{"compound": "CaBiSiO4Cl", "space_group": "No. 13", "method": "r²SCAN+rVV10", "formation energy [eV/atom]": -2.58}
{"compound": "ordered MnNiGe0.5Si0.5", "space_group": "No. 26", "method": "r²SCAN", "formation energy [eV/atom]": -0.42}
{"compound": "Fe3ScO6", "space_group": "No. 15", "method": "r²SCAN+U", "formation energy [eV/atom]": -2.20}
{"compound": "Fe3GaIr2O9", "space_group": "No. 193", "method": "r²SCAN", "formation energy [eV/atom]": -1.34}
{"compound": "ZrSi2", "space_group": "Cmcm", "lab value": "formation enthalpy -151.1 kJ/mol (orthorhombic)", "method": "r²SCAN", "formation energy [eV/atom]": -0.66}
{"compound": "PtHf2S5", "space_group": "No. 194", "method": "r²SCAN+rVV10", "formation energy [eV/atom]": -1.24}
{"compound": "kesterite Cu2ZnGeS4", "space_group": "I-4", "method": "r²SCAN", "formation energy [eV/atom]": -0.57}
{"compound": "Ta3Te5", "space_group": "C2/m", "method": "r²SCAN+rVV10", "formation energy [eV/atom]": -0.39}
{"compound": "wurtzite-derived Mg2SbN3", "method": "r²SCAN+rVV10", "formation energy [eV/atom]": -0.58}
{"compound": "CaMn2GeN4", "space_group": "No. 1", "method": "r²SCAN", "formation energy [eV/atom]": -0.63}
{"compound": "PtIn2Te5", "space_group": "P-3m1", "method": "r²SCAN+rVV10", "formation energy [eV/atom]": -0.38}
{"compound": "CaBi2SiO6", "space_group": "No. 14", "method": "r²SCAN", "formation energy [eV/atom]": -2.28}
{"compound": "AuInS2", "space_group": "No. 121", "method": "r²SCAN+rVV10", "formation energy [eV/atom]": -0.45}
{"compound": "CrSnSeO4", "space_group": "P21", "method": "r²SCAN+U+rVV10", "formation energy [eV/atom]": -1.70}
{"compound": "Ti3NbAs5", "space_group": "No. 12", "method": "r²SCAN+rVV10", "formation energy [eV/atom]": -0.82}
{"compound": "Pa2AlC2", "space_group": "Cmcm", "method": "r²SCAN", "formation energy [eV/atom]": -0.41}